Task: estimate the r2SCAN meta-GGA result for TlAuSe2O8 (C2/m).
Answer: pressure derivative of the average refractive index (dn/dP) 47.28 10⁻³ per GPa, highest photoelastic stress coefficient 42 per TPa, maximum M_2 (longitudinal acoustic mode) 154.29 10⁻¹⁵ s³/kg and largest Brillouin scattering figure of merit n⁷p²/ρv 1117.3 10⁻⁹ m² s/kg

Q: What does r²SCAN+rVV10 give for Ca3AsBr3 (Pm-3m)?
A: The pressure derivative of the average refractive index (dn/dP) is 14.95 10⁻³ per GPa, the highest photoelastic stress coefficient is 15.79 per TPa, the maximum M_2 (longitudinal acoustic mode) is 10.54 10⁻¹⁵ s³/kg and the largest Brillouin scattering figure of merit n⁷p²/ρv is 466 10⁻⁹ m² s/kg.

Q: What does r2SCAN meta-GGA give for NaInTe2 (I-42d)?
A: The pressure derivative of the average refractive index (dn/dP) is 15.62 10⁻³ per GPa, the highest photoelastic stress coefficient is 190.13 per TPa, the maximum M_2 (longitudinal acoustic mode) is 35.21 10⁻¹⁵ s³/kg and the largest Brillouin scattering figure of merit n⁷p²/ρv is 386.4 10⁻⁹ m² s/kg.

Q: What does r²SCAN+rVV10 give for TlCsTeS2 (Cc)?
A: The pressure derivative of the average refractive index (dn/dP) is 144.48 10⁻³ per GPa, the highest photoelastic stress coefficient is 171.85 per TPa, the maximum M_2 (longitudinal acoustic mode) is 2085.8 10⁻¹⁵ s³/kg and the largest Brillouin scattering figure of merit n⁷p²/ρv is 14486.2 10⁻⁹ m² s/kg.

Q: What does r2SCAN meta-GGA give for K2NiF4-type MgRb2F4 (I4/mmm)?
A: The pressure derivative of the average refractive index (dn/dP) is 5.94 10⁻³ per GPa, the highest photoelastic stress coefficient is 1.01 per TPa, the maximum M_2 (longitudinal acoustic mode) is 1.51 10⁻¹⁵ s³/kg and the largest Brillouin scattering figure of merit n⁷p²/ρv is 30.3 10⁻⁹ m² s/kg.

Task: estimate the r²SCAN+rVV10 result for lead zinc vanadate hydroxide (PbZnVO4(OH)) (P212121).
Answer: pressure derivative of the average refractive index (dn/dP) 8.39 10⁻³ per GPa, highest photoelastic stress coefficient 8.89 per TPa, maximum M_2 (longitudinal acoustic mode) 11.7 10⁻¹⁵ s³/kg and largest Brillouin scattering figure of merit n⁷p²/ρv 514.8 10⁻⁹ m² s/kg

Task: estimate the r²SCAN+rVV10 result for NbTl3Se4 (I-43m).
Answer: pressure derivative of the average refractive index (dn/dP) 72.33 10⁻³ per GPa, maximum M_2 (longitudinal acoustic mode) 280.3 10⁻¹⁵ s³/kg and largest Brillouin scattering figure of merit n⁷p²/ρv 2326.6 10⁻⁹ m² s/kg

Q: What does r2SCAN meta-GGA give for HgGeF6 (R-3)?
A: The pressure derivative of the average refractive index (dn/dP) is 13.07 10⁻³ per GPa, the highest photoelastic stress coefficient is 33.7 per TPa and the maximum M_2 (longitudinal acoustic mode) is 13.15 10⁻¹⁵ s³/kg.